Crystal & Space group & System & Functional & Remark & Result \\
\hline
TaN (tantalum mononitride) & P-6m2, No. 187 & WC prototype, tensile loading in the [2-1-10] direction at fixed hydrostatic pressure P = 8 GPa, other stresses relaxed, stress and strain referenced to equilibrium at P & r²SCAN & - & relative change in volume ΔV/V0 under 15% tensile strain 8.3 %; relative change in volume ΔV/V0 under 17.5% tensile strain 9.5 %; relative change in volume ΔV/V0 under 20% tensile strain 10.6 %; relative change in volume ΔV/V0 under 22.5% tensile strain 11.2 %; relative change in volume ΔV/V0 under 25% tensile strain 11.5 %; relative change in volume ΔV/V0 under 26.2% tensile strain 11.8 % \\
AlN (aluminium nitride) & P63mc, No. 186 & wurtzite phase, (10-10) biaxial tension, equal in-plane strains, zero stress normal to the plane & r²SCAN & - & ΔV/V0 at 12% biaxial strain 18.2 %; ΔV/V0 at 14% biaxial strain 21.4 %; ΔV/V0 at 16% biaxial strain 24.2 %; ΔV/V0 at 18% biaxial strain 26.7 %; ΔV/V0 at 20% biaxial strain 26.8 % \\
InP & F-43m & ordered alloy with S on 1 of 8 P sites, neutral In8P7S cell of symmetry F-43m, in shear on (111) along [11-2], other stresses relaxed & r²SCAN & - & ΔV/V0 at shear strain γ = 42% -8.2 %; ΔV/V0 at shear strain γ = 43.9% -8.9 %; ΔV/V0 at shear strain γ = 45.5% -9.6 %; ΔV/V0 at shear strain γ = 47.2% -10.4 %; ΔV/V0 at shear strain γ = 49% -11.3 % \\
PtAl2 & Fm-3m & fluorite-type structure, in tension along [111], other stresses relaxed & r²SCAN & - & relative change in volume ΔV/V0 under 15% tensile strain 3.4 % \\
Co (cobalt metal) & P63/mmc, No. 194 & relaxed [2-1-10] tensile loading at a fixed hydrostatic pressure of 4 GPa, with the pressurized crystal as the stress and strain reference & PBEsol & - & relative change in volume ΔV/V0 under 1% tensile strain 0.4 %; relative change in volume ΔV/V0 under 2.5% tensile strain 1.0 %; relative change in volume ΔV/V0 under 5% tensile strain 1.9 %; relative change in volume ΔV/V0 under 6.2% tensile strain 2.2 %; relative change in volume ΔV/V0 under 7.5% tensile strain 2.5 %; relative change in volume ΔV/V0 under 8.4% tensile strain 2.6 % \\
Si (elemental silicon) & Fd-3m, No. 227 & ordered substitutional alloy with B occupying 1/16 of the Si sites, charge-neutral Si15B cell with F-43m symmetry, sheared on the (111) plane in the [11-2] direction, remaining stresses relaxed to zero & r²SCAN & - & ΔV/V0 at shear strain γ = 21% -1.2 %; ΔV/V0 at shear strain γ = 24.5% -1.8 %; ΔV/V0 at shear strain γ = 28% -2.6 %; ΔV/V0 at shear strain γ = 31.5% -3.4 %; ΔV/V0 at shear strain γ = 35% -4.2 %; ΔV/V0 at shear strain γ = 38.5% -5.2 % \\
GaAs (gallium(III) arsenide) & F-43m, No. 216 & pure shear stress on the (111) plane in the [-1-12] direction & r²SCAN & - & ΔV/V0 at shear strain γ = 1.4% 0.0 %; ΔV/V0 at shear strain γ = 3.5% 0.0 %; ΔV/V0 at shear strain γ = 7% 0.0 %; ΔV/V0 at shear strain γ = 10.5% -0.1 %; ΔV/V0 at shear strain γ = 14% 0.0 %; ΔV/V0 at shear strain γ = 17.5% -0.1 % \\
CoSi2 (cobalt disilicide) & Fm-3m, No. 225 & fluorite, sheared on the (001) plane in the [110] direction, all other stresses relaxed to zero & r²SCAN & the structure may change to another form before the highest stress; past the first instability in r2SCAN & ΔV/V0 at shear strain γ = 14.9% 0.7 %; ΔV/V0 at shear strain γ = 15.8% 0.9 %; ΔV/V0 at shear strain γ = 17.5% 1.0 %; ΔV/V0 at shear strain γ = 21% 1.4 %; ΔV/V0 at shear strain γ = 24.5% 1.9 %; ΔV/V0 at shear strain γ = 28% 2.5 % \\
Pd (palladium) & Fm-3m, No. 225 & tensile loading in the [110] direction, uniaxial stress state & r²SCAN & a lower, probably false magnetic state was set aside; run without spin, though a magnetic state lies lower at the highest stress & relative change in volume ΔV/V0 under 12.5% tensile strain 1.3 % \\
NiAl (nickel monoaluminide) & Pm-3m, No. 221 & pure shear stress on the (123) plane in the [11-1] direction & r²SCAN & - & ΔV/V0 at shear strain γ = 21% 1.4 %; ΔV/V0 at shear strain γ = 24.5% 1.8 %; ΔV/V0 at shear strain γ = 27% 2.1 %; ΔV/V0 at shear strain γ = 28% 2.2 %; ΔV/V0 at shear strain γ = 29.8% 2.3 %; ΔV/V0 at shear strain γ = 31.5% 2.5 % \\
MoSi2 (moly disilicide) & I4/mmm, No. 139 & C11b-type, sheared along [100] on the (011) plane, remaining stresses relaxed to zero & r²SCAN & - & ΔV/V0 at shear strain γ = 1.4% 0.0 %; ΔV/V0 at shear strain γ = 3.5% 0.1 %; ΔV/V0 at shear strain γ = 7% 0.5 %; ΔV/V0 at shear strain γ = 10.5% 1.1 %; ΔV/V0 at shear strain γ = 14% 2.0 % \\
Al (aluminium) & Fm-3m, No. 225 & isotropic in-plane tensile strain, (110) orientation, out-of-plane lattice spacing optimized & r²SCAN & - & ΔV/V0 at 12% biaxial strain 18.0 % \\
Ge (germanium) & Fd-3m, No. 227 & ordered substitutional alloy with Mg occupying 1/16 of the Ge sites, charge-neutral Ge15Mg cell with F-43m symmetry, sheared on the (111) plane in the [11-2] direction, remaining stresses relaxed to zero & r²SCAN & - & ΔV/V0 at shear strain γ = 1.4% 0.1 %; ΔV/V0 at shear strain γ = 3.5% 0.1 %; ΔV/V0 at shear strain γ = 7% 0.0 %; ΔV/V0 at shear strain γ = 10.5% -0.1 %; ΔV/V0 at shear strain γ = 14% -0.2 %; ΔV/V0 at shear strain γ = 17.5% -0.5 % \\
C (carbon) & Fd-3m, No. 227 & relaxed [100] tensile loading at a fixed hydrostatic pressure of 4 GPa, with the pressurized crystal as the stress and strain reference & r²SCAN & - & relative change in volume ΔV/V0 under 30% tensile strain 33.1 % \\
GaN (gallium(III) nitride) & P63mc, No. 186 & ordered substitutional alloy with Cd occupying 1/8 of the Ga sites, wurtzite phase, neutral Ga7CdN8 cell with P3m1 symmetry, sheared on the (10-10) plane in the [-12-10] direction, all other stresses relaxed to zero & r²SCAN & run without spin, though a magnetic state lies lower at the highest stress & ΔV/V0 at shear strain γ = 1.4% 0.0 %; ΔV/V0 at shear strain γ = 3.5% 0.0 %; ΔV/V0 at shear strain γ = 7% -0.1 %; ΔV/V0 at shear strain γ = 10.5% -0.3 %; ΔV/V0 at shear strain γ = 14% -0.5 %; ΔV/V0 at shear strain γ = 17.5% -0.9 % \\